First-principles data

Q: What does PBEsol ΔSCF on r2SCAN geometries give for In on Ga's site next to Sc on Ga's site in wurtzite GaN (P63mc) (charge 0, atom: Sc with 4 N at 2.05 to 2.07 Å, part of the defect) (remark: such values missed their lab check, which had only other elements)?
A: The core-level Sc 2p binding-energy shift (relative to Sc on Ga's site at charge 0) is -0.06 eV.

Q: What does PBEsol ΔSCF on r2SCAN geometries give for C on O's site next to Sc on Hf's site in HfZrO4 (Pc) (polar orthorhombic phase, Hf and Zr in alternate (001) planes, charge -1, on the O site with 2 Hf at 2.04 to 2.13 Å and 1 Zr at 2.17 Å, atom: Sc with 6 O at 2.07 to 2.27 Å and 1 C at 2.20 Å, part of the defect) (remark: such values missed their lab check, which had only other elements)?
A: The core-level Sc 2p binding-energy shift (relative to Sc on Hf's site at charge -1) is -0.96 eV.